DFT results

formula & space group & case & functional & surface energy per unit area [J m⁻²] \\
\hline
cubic Au1 Bi1 Ca1(110) surface & F-43m, No. 216 & Au1 Bi1 Ca1 termination above Au1 Bi1 Ca1 & r²SCAN+rVV10 & 0.86 \\
orthorhombic Cr2 O8 Ta1 Zr1(010) surface & Cmmm, No. 65 & 2 O termination above Cr$_2$ZrTaO$_4$ & DFT-r2SCAN & 0.89 \\
rhombohedral Al1 C1 O1 Sc1(01-12) surface & R-3m, No. 166 & Al termination above O & DFT-r2SCAN & 1.61 \\
C4H14F2N2O10P2U2 & P-1 & (001) surface, ending in H (out of NHF) over NF (out of NHF) and H & r²SCAN+rVV10 & 0.51 \\
shandite-type Pd$_3$Tl$_2$S$_2$(0001) surface & - & half a plane of Tl termination above S & DFT-r2SCAN & 0.32 \\
tetragonal Ba2 Co1 Ge2 O7(101) surface & P-42$_1$m, No. 113 & O (out of GeO) termination above Ba, 2 O, Ge (out of GeO) and CoO & r²SCAN+U & 0.83 \\
monoclinic B10 H4 K4 O19(11-1) surface & C2/c, No. 15 & K termination above half a plane of K$_2$H$_2$ and O & DFT-r2SCAN & 0.47 \\
trigonal Ba1 Ga2 Si2 Sr1(01-12) surface & P-3m1, No. 164 & Ga termination above Si & DFT-r2SCAN & 0.63 \\
cubic In1 N1 Tb3(111) surface & Pm-3m, No. 221 & half a plane of N termination above Tb$_3$In & DFT-r2SCAN & 1.50 \\
triclinic O7 Sr2 V2(001) surface & P-1, No. 2 & O termination above O and SrO & DFT-r2SCAN & 0.58 \\
B2 SmTl(111) surface & - & half a plane of Tl termination above Sm & DFT-r2SCAN & 0.93 \\
orthorhombic Pd3 S1(110) surface & Cmcm, No. 63 & Pd termination above S, Pd and 2 Pd & DFT-r2SCAN & 1.12 \\
VAuGa & P4/nmm & (100) surface, ending in half a plane of VAuGa over VAuGa & DFT-r2SCAN & 1.48 \\
tetragonal Pd1 Pt2(103) surface & I4/mmm, No. 139 & Pd1 Pt2 termination above Pd1 Pt2 & DFT-r2SCAN & 1.65 \\
orthorhombic Ca1 Ir1 Zn2(001) surface & Cmcm, No. 63 & Zn termination above CaIr & DFT-r2SCAN & 0.98 \\
wurtz-stannite AgCd$_2$GaSe$_4$(010) surface & Pmn2$_1$, No. 31 & Se termination above Ag & r²SCAN+rVV10 & 0.47 \\
LaSn2 & Cmmm & (001) surface, ending in half a plane of Sn over La2Sn & DFT-r2SCAN & 1.00 \\
CaMn(BO3)2 & R-3 & (01-12) surface, ending in half a plane of O over B, O, half a plane of O and CaMn & r²SCAN+U & 0.94 \\
monoclinic Al2 Ni4 Y3(001) surface & C2/m, No. 12 & Y termination above Ni & DFT-r2SCAN & 1.33 \\
α-B(0001) surface & R-3m, No. 166 & B termination above B and B & DFT-r2SCAN & 3.65 \\
monoclinic Ge3 S2 Se1(10-2) surface & P2$_1$/m, No. 11 & Ge termination above GeS & r²SCAN+rVV10 & 0.27 \\
tetragonal Cu4 S3 Tl1(001) surface & P4/mmm, No. 123 & half a plane of Tl termination above S & DFT-r2SCAN & 0.21 \\
tetragonal Ho1 Sb1 Zr1(101) surface & I4/mmm, No. 139 & half a plane of Zr termination above Ho & r²SCAN+rVV10 & 1.71 \\
β-zinc tetraborate (100) surface & - & top layer O, then B & DFT-r2SCAN & 0.92 \\